Formula & Symmetry & System & Method & Remark & Result \\
\hline
F5 In1 Mg1 & No. 15 & - & r2SCAN & - & pressure shift rate of the highest-frequency vibrational mode 8.5 cm-1/GPa; Grüneisen parameter γ$_{i}$ of the highest-wavenumber mode 1.34; minimum mode Grüneisen parameter γ$_{min}$ (ω ≥ 50 cm-1) -11.5; bulk modulus 94 GPa \\
Ca1 Mn3 O12 V4 & No. 12 & - & r2SCAN+U & - & shortest V–O bond length 1.89 Å; shortest Mn–O bond length 1.94 Å; shortest Ca–O bond length 2.60 Å \\
Ba1 In2 Se2 Te2 & No. 66 & at T = 300 K & r2SCAN+rVV10 & - & cubic force at classical thermal amplitudes (% of harmonic) 20; Γ$_{4ph}$ as a percentage of Γ$_{total}$ for heat-carrying phonons 8; percentage contribution of tunneling to thermal conductivity 7 \\
zavaritskite (bismuth oxide fluoride) & No. 129 & - & r2SCAN & has imaginary modes & largest imaginary phonon frequency -54 cm^-1; upper limit of the phonon spectrum 585 cm^-1; highest Γ-point LO phonon wavenumber 585 cm^-1 \\
Cu2 Ge1 O3 & No. 44 & - & HSE06 with spin–orbit coupling & - & undoped electrical conductivity over relaxation time along the a axis at 900 K 0.0044 ×10¹⁸ per Ω m s; relaxation-time-normalized electrical conductivity of the undoped crystal parallel to the b axis at 900 K 0.0035 ×10¹⁸ per Ω m s; intrinsic σ/τ along c at 900 K 0.0031 ×10¹⁸ per Ω m s \\
Ga2Se5 & I4/m & at 600 K & r2SCAN+rVV10 & - & upper cut-off frequency enclosing 50% of the integrated spectral thermal conductivity κ(ω) for 100 nm grains 49 cm^-1; upper cut-off frequency enclosing 90% of the integrated spectral thermal conductivity κ(ω) for 100 nm grains 130 cm^-1 \\
Cu1 Sb1 Sr1 Te3 & No. 11 & - & r2SCAN with spin–orbit coupling & The undoped crystal's own electrons and holes change the coefficient by 10 μV/K or more up to 10¹⁹ per cm³ at 600 K and up to 10²⁰ at 900 K, and the second set's often at heavier doping and lower temperature too. Those values, of which some even have their sign reversed, hang on the gap, and on giving electrons and holes the same relaxation time. r2SCAN usually makes a gap too narrow. HSE06 gives these bands a gap of 0.89 eV & Seebeck coefficient S of the undoped material in its most conductive direction at 300 K -252 uV/K; Seebeck coefficient S of the undoped material in its most conductive direction at 600 K -89 uV/K; Seebeck coefficient S of the undoped material in its most conductive direction at 900 K -37 uV/K; intrinsic Seebeck coefficient along the second most conductive axis at 300 K -796 uV/K; intrinsic Seebeck coefficient along the second most conductive axis at 600 K -469 uV/K; intrinsic Seebeck coefficient along the second most conductive axis at 900 K -366 uV/K \\
Be1 Cd1 Te2 & No. 31 & - & r2SCAN+rVV10 and r2SCAN & - & highest thickness-shear piezoelectric coupling K² 0.1 %; largest effective e$_{31}$ of a substrate-clamped film 0.08 C m⁻²; maximum harvesting FOM (e$_{31}$,f)²/(ε_0ε_r) 0.08 GPa \\